{"formula": "MgHf5N6 (010) surface", "sg": "#12", "case": "9.5 Å thick film", "xc": "PBEsol", "E_vac − EF [eV]": 3.24}
{"formula": "Sc2NiAs", "sg": "Amm2", "case": "(010) surface, 3.7 Å film", "xc": "HSE06", "E_vac − EF [eV]": 3.33}
{"formula": "LaRu2SiAs", "sg": "I4mm", "case": "(100) surface, 8.4 Å film", "xc": "r²SCAN", "E_vac − EF [eV]": 4.00}
{"formula": "PbO2 (100) surface", "sg": "#62", "case": "16.3 Å thick film", "xc": "r²SCAN", "E_vac − EF [eV]": 7.12}
{"formula": "Ni3Sn", "sg": "P63/mmc", "case": "(10-10) surface, 9.1 Å film", "xc": "vdW-DF3-opt2", "E_vac − EF [eV]": 4.67}
{"formula": "LaVN2 (10-10) surface", "sg": "#152", "case": "16.0 Å thick film", "xc": "HSE06", "remark": "doubtful", "E_vac − EF [eV]": 2.93}
{"formula": "Ta2PtPd4 (100) surface", "sg": "#12", "case": "4.4 Å thick film", "xc": "r²SCAN", "E_vac − EF [eV]": 4.45}
{"formula": "HfPd2Cu (100) surface", "sg": "#59", "case": "6.8 Å thick film", "xc": "r²SCAN", "E_vac − EF [eV]": 4.28}
{"formula": "ZrIrSi", "case": "film, in (100) orientation,, approximately 13 Å thick, with Ge on the outermost Si sites", "xc": "HSE06", "E_vac − EF [eV]": 4.75}
{"formula": "La2AlSi", "sg": "Amm2", "case": "(010) surface, 11.2 Å film", "xc": "r²SCAN", "E_vac − EF [eV]": 3.13}
{"formula": "Ti3WIr2", "case": "film, in (110) orientation,, film thickness ~9 Å, {110}-oriented with respect to the parent cubic axes", "xc": "HSE06", "E_vac − EF [eV]": 4.52}
{"formula": "VTaCSe2", "sg": "#156", "case": "ultrathin sheet, layer count 1", "xc": "rVV10", "remark": "doubtful", "E_vac − EF [eV]": 4.93}
{"formula": "Sc2HfCu", "sg": "P4/mmm", "case": "(110) surface, 4.4 Å film", "xc": "r²SCAN+SOC", "E_vac − EF [eV]": 3.15}
{"formula": "Sc5Co4Pd (110) surface", "sg": "#123", "case": "8.7 Å thick film", "xc": "r²SCAN", "E_vac − EF [eV]": 3.90}
{"formula": "ScNbSi", "sg": "I4/mmm", "case": "(100) surface, 5.7 Å film", "xc": "HISS", "E_vac − EF [eV]": 3.91}
{"formula": "FeCo2 (001) surface", "sg": "#12", "case": "15.8 Å thick film", "xc": "HSE06", "E_vac − EF [eV]": 3.78}
{"formula": "UAs2", "sg": "Pnma", "case": "(010) surface, 7.6 Å film", "xc": "LDA", "E_vac − EF [eV]": 4.23}
{"formula": "CaLaZn", "sg": "I4mm", "case": "(100) surface, 3.6 Å film", "xc": "r²SCAN+SOC", "E_vac − EF [eV]": 2.85}
{"formula": "TiNi2Ga (110) surface", "sg": "#123", "case": "6.4 Å thick film", "xc": "HSE12+SOC", "E_vac − EF [eV]": 4.48}
{"formula": "Zr2Te", "sg": "C2/m", "case": "(100) surface, 15.2 Å film", "xc": "r²SCAN", "E_vac − EF [eV]": 4.01}
{"formula": "Ca3ZnAl3Sn2 (10-10) surface", "sg": "#189", "case": "18.8 Å thick film", "xc": "PBEsol", "E_vac − EF [eV]": 3.19}
{"formula": "CoPt", "case": "film, in (10-10) orientation,, approximately 9 Å thick, with Al on the outermost Pt sites", "xc": "HSE06", "E_vac − EF [eV]": 4.97}
{"formula": "ScNi2Ge3", "sg": "I4/mmm", "case": "(101) surface, 7.7 Å film", "xc": "r²SCAN", "E_vac − EF [eV]": 4.74}
{"formula": "NbO2 (001) surface", "sg": "#14", "case": "7.6 Å thick film", "xc": "HSE06", "remark": "doubtful: this k-mesh is coarse for a metal", "E_vac − EF [eV]": 4.90}